PBEsol predicts that FeCo2NiB4 (Pm) has a volume of 7.6 Å³/atom. PBE+D3(BJ) gives Nb₂Mo₂Se₅Te₃ (Pm, no. 6) (+1.6% uniaxial strain parallel to [001]) a volume of 22.3 Å³/atom.